| crystal | symmetry | case | functional | remark | result |
|---|---|---|---|---|---|
| Al2Si2O7 | C2/m | electrons | r2SCAN + spin-orbit coupling | - | 300 K Seebeck coefficient when doped to 1e+18 carriers per cubic centimeter -384 uV/K; 300 K Seebeck coefficient when doped to 1e+19 carriers per cubic centimeter -195 uV/K; 300 K Seebeck coefficient when doped to 1e+20 carriers per cubic centimeter -59 uV/K |
| triclinic ZnIn₃AsTe₄ | #1 | positive charge carriers (holes) | r2SCAN + spin-orbit coupling | The undoped crystal's own electrons and holes change the coefficient by 10 μV/K or more up to 10¹⁸ per cm³ at 900 K, and the second set's often at heavier doping and lower temperature too. Those values hang on the gap, and on giving electrons and holes the same relaxation time. r2SCAN usually makes a gap too narrow. HSE06 gives these bands a gap of 1.20 eV | 300 K Seebeck coefficient when doped to 1e+18 carriers per cubic centimeter 446 uV/K; 300 K Seebeck coefficient when doped to 1e+19 carriers per cubic centimeter 259 uV/K; 300 K Seebeck coefficient when doped to 1e+20 carriers per cubic centimeter 104 uV/K; 300 K Seebeck coefficient when doped to 1e+21 carriers per cubic centimeter 30 uV/K |
| cubic cadmium hexafluorozirconate | #225 | mobile electrons | HSE06 + spin-orbit coupling | - | 300 K Seebeck coefficient when doped to 1e+18 carriers per cubic centimeter -444 uV/K; 300 K Seebeck coefficient when doped to 1e+19 carriers per cubic centimeter -250 uV/K; 300 K Seebeck coefficient when doped to 1e+20 carriers per cubic centimeter -88 uV/K; 300 K Seebeck coefficient when doped to 1e+21 carriers per cubic centimeter -26 uV/K |
| rhombohedral GaAlSb₂ | #160 | positive charge carriers (holes) | r2SCAN + spin-orbit coupling | The undoped crystal's own electrons and holes change the coefficient by 10 μV/K or more up to 10¹⁸ per cm³ at 600 K and up to 10¹⁹ at 900 K, and the second set's often at heavier doping and lower temperature too. Those values hang on the gap, and on giving electrons and holes the same relaxation time. r2SCAN usually makes a gap too narrow. HSE06 gives these bands a gap of 0.81 eV | 300 K Seebeck coefficient when doped to 1e+18 carriers per cubic centimeter 410 uV/K; 300 K Seebeck coefficient when doped to 1e+19 carriers per cubic centimeter 219 uV/K; 300 K Seebeck coefficient when doped to 1e+20 carriers per cubic centimeter 77 uV/K; 300 K Seebeck coefficient when doped to 1e+21 carriers per cubic centimeter 27 uV/K |
| HgTeO3 | P-1 | holes | r2SCAN + spin-orbit coupling | - | 300 K Seebeck coefficient when doped to 1e+18 carriers per cubic centimeter 617 uV/K; 300 K Seebeck coefficient when doped to 1e+19 carriers per cubic centimeter 419 uV/K; 300 K Seebeck coefficient when doped to 1e+20 carriers per cubic centimeter 222 uV/K; 300 K Seebeck coefficient when doped to 1e+21 carriers per cubic centimeter 62 uV/K |
| tetragonal ErBi₂O₄I | #123 | positive charge carriers (holes) | HSE06 | - | 300 K Seebeck coefficient when doped to 1e+18 carriers per cubic centimeter 598 uV/K; 300 K Seebeck coefficient when doped to 1e+19 carriers per cubic centimeter 400 uV/K; 300 K Seebeck coefficient when doped to 1e+20 carriers per cubic centimeter 203 uV/K; 300 K Seebeck coefficient when doped to 1e+21 carriers per cubic centimeter 48 uV/K |
| triclinic sodium peroxodisulfate | #2 | mobile electrons | r2SCAN + spin-orbit coupling | The electrons are so heavy that they may hop rather than move in bands, which the calculation assumes | 300 K Seebeck coefficient when doped to 1e+18 carriers per cubic centimeter -772 uV/K; 300 K Seebeck coefficient when doped to 1e+19 carriers per cubic centimeter -573 uV/K; 300 K Seebeck coefficient when doped to 1e+20 carriers per cubic centimeter -375 uV/K; 300 K Seebeck coefficient when doped to 1e+21 carriers per cubic centimeter -176 uV/K |
| SrBiF5 | C2/c | electrons | r2SCAN + spin-orbit coupling | - | 300 K Seebeck coefficient when doped to 1e+18 carriers per cubic centimeter -707 uV/K; 300 K Seebeck coefficient when doped to 1e+19 carriers per cubic centimeter -509 uV/K; 300 K Seebeck coefficient when doped to 1e+20 carriers per cubic centimeter -310 uV/K; 300 K Seebeck coefficient when doped to 1e+21 carriers per cubic centimeter -117 uV/K |
| tetragonal Ca₄SbAsO | #107 | mobile electrons | HSE06 + spin-orbit coupling | - | 300 K Seebeck coefficient when doped to 1e+18 carriers per cubic centimeter -354 uV/K; 300 K Seebeck coefficient when doped to 1e+19 carriers per cubic centimeter -170 uV/K; 300 K Seebeck coefficient when doped to 1e+20 carriers per cubic centimeter -51 uV/K |
| rhombohedral Bi₂Sb₂S₃ | #166 | positive charge carriers (holes) | HSE06 + spin-orbit coupling | - | 300 K Seebeck coefficient when doped to 1e+18 carriers per cubic centimeter 384 uV/K; 300 K Seebeck coefficient when doped to 1e+19 carriers per cubic centimeter 240 uV/K; 300 K Seebeck coefficient when doped to 1e+20 carriers per cubic centimeter 102 uV/K; 300 K Seebeck coefficient when doped to 1e+21 carriers per cubic centimeter 20 uV/K |
| monoclinic HfZrS₆ | #6 | mobile electrons | HSE06 + spin-orbit coupling | - | 300 K Seebeck coefficient when doped to 1e+18 carriers per cubic centimeter -532 uV/K; 300 K Seebeck coefficient when doped to 1e+19 carriers per cubic centimeter -334 uV/K; 300 K Seebeck coefficient when doped to 1e+20 carriers per cubic centimeter -142 uV/K; 300 K Seebeck coefficient when doped to 1e+21 carriers per cubic centimeter -24 uV/K |
| tetragonal CdZnSe₂ | #122 | mobile electrons | r2SCAN + spin-orbit coupling | - | 300 K Seebeck coefficient when doped to 1e+18 carriers per cubic centimeter -218 uV/K; 300 K Seebeck coefficient when doped to 1e+19 carriers per cubic centimeter -74 uV/K |